LaScMo10 in I4/mmm was studied in LDA (remark: doubtful: it includes the strain energy of another functional's geometry), where its excess enthalpy over a mechanical mixture of P4/mmm ScMo5 and P4/mmm LaMo5 equals 8.159 meV atom⁻¹.